DFT results

formula; space group; case; functional; result; observed
V2Mn3Al; P-3m1; (10-11) surface; DFT (r2SCAN); work function 3.8 eV; -
MgFe2O4; P4122; -; DFT (r2SCAN); "density 4.57 g/cm³; energy above competing phases -25 meV/atom; cohesive energy 5.28 eV/atom"; MgFe2O4 (cubic, Fd-3m): density = 4.5 g/cm³
Zn3MnFe8O16; R3m, No. 160; -; r2SCAN+U, for one domain at 0 K; size of the longitudinal piezoelectric coefficient d along c 0.4 pC/N; -
InSnBr3; R3c, No. 161; (10-11) surface plane; r2SCAN+rVV10; surface energy 0.2 J/m2; -
Al2PbTe; I-42d, No. 122; -; Boltzmann equation in r2SCAN+rVV10; "share of the lattice thermal conductivity that is tunnelling between modes at 300 K by the Boltzmann equation in r2SCAN 1.02 %; ratio of the best direction's lattice thermal conductivity to the worst's at 300 K by the Boltzmann equation in r2SCAN 1.20; lattice thermal conductivity in its worst direction at 300 K by the Boltzmann equation in r2SCAN 7.01 W/(m K); mean width of the phonons, as a share of their frequency, at 300 K by the Boltzmann equation in r2SCAN 1.02 %; mean lattice thermal conductivity in r2SCAN with dispersion forces at 300 K 7.94 W/(m K)"; -
Na5Nd4Ge4O16F; I-4; -; at 0 K, r2SCAN+rVV10; "largest clamped Pockels coefficient r 0.58 pm/V; clamped n³r in the best direction 3.26 pm/V; clamped n³r over the permittivity along the field in the best direction 0.23 pm/V"; -
SrNi2V2O8; I4_1cd, No. 110; -; r2SCAN+DMFT at 600 K with no U on the anions, paramagnetic, at long wavelengths; long-wave refractive index by DMFT 2.17; -
InGeSe3; P-31m, No. 162; -; r2SCAN+rVV10; "lattice thermal conductivity along a at 300 K by the Boltzmann equation in r2SCAN 4.53 W/(m K); lattice thermal conductivity along b at 300 K by the Boltzmann equation in r2SCAN 4.53 W/(m K); lattice thermal conductivity along c at 300 K by the Boltzmann equation in r2SCAN 1.29 W/(m K); free path beyond which half of the heat is carried at 300 K by the Boltzmann equation in r2SCAN 51.3 nm; mean lattice thermal conductivity with one isotope of each element at 300 K by the Boltzmann equation in r2SCAN 3.49 W/(m K); share of the heat-carrying phonons' scattering that is by four-phonon collisions at 300 K by the Boltzmann equation in r2SCAN 6.5 %"; -